First-principles data

1. La₅PtCu₂ (I4/mcm): r2SCAN mean Bader charge (La) 0.96 e, mean Bader charge (Pt) -2.28 e, mean Bader charge (Cu) -1.26 e
2. SrLa₂Au₂ (P4/mbm): r2SCAN states at Fermi level with spin-orbit coupling 1.14 per eV per atom
3. Mg2Ni3Sn (P63/mmc): HSE06 theoretical band gap 0.00 eV
4. LaIrPdSn₂ (P4/nmm): r2SCAN unscreened plasma energy of free electrons 4.29 eV, least unscreened plasma energy over polarisations 2.69 eV, lowest plasmon 13.30 eV, plasmonic quality −ε1/ε2 at 633 nm 0.31, sunlight absorbed by an opaque piece 42 %, daylight through a 10 nm film 41 %